Calculated properties

Ba5Bi2O2 (C2/m, #12) | r2SCAN+rVV10 | formation energy -1.89 eV/atom
MgZnSi2As4 (I-4, #82), Mn dopant on a Si site | r2SCAN, against HSE06's band edges | defect's donor level, below the conduction-band bottom 1.57 eV | defect's acceptor level, above the valence-band top 0.54 eV | defect's deepest level, from the nearer band edge 0.70 eV | peak of the defect's emission 1.04 eV | defect's classical barrier to capture 3.44 eV
MoRh16Pt7(11-2) (Cm, #8) | r²SCAN | surface energy 2.47 J/m2
FeCo6 (C2/m, #12) | r²SCAN | volume 11.1 Å³/atom